DFT results

Q: What does r²SCAN give for Al3TaTi4 in P4/mmm, #123?
A: The average volume per atom is 16.4 Å³ per atom.

Task: estimate the HSE06 result for Pt5S6Tl2 in P21/c, #14.
Answer: theoretical Eg^dir 1.91 eV and bandgap calculated with spin–orbit coupling (SOC) 1.50 eV

Q: What does r2SCANh give for Nb3O48P8S4SbSc4 in P1, #1?
A: The theoretical Eg^dir is 4.00 eV, the bandgap calculated with spin–orbit coupling (SOC) is 4.00 eV, the density is 2.94 g/cc and the formation energy with respect to competing phases is 32 meV per atom.

Task: estimate the r²SCAN result for the neutral point defect V(Pt) in L12 Ni3Pt in Pm-3m, #221.
Answer: total magnetic moment change ΔM upon vacancy formation -1.15 μB